Computed values

formula & symmetry & system & method & calculated band gap [eV] \\
\hline
SrSnSb2O8 & C2/m & - & vdW-DF & 1.80 \\
NbAu₅ & Cmmm & -1% biaxial strain parallel to (001) & HSE06 & 0.00 \\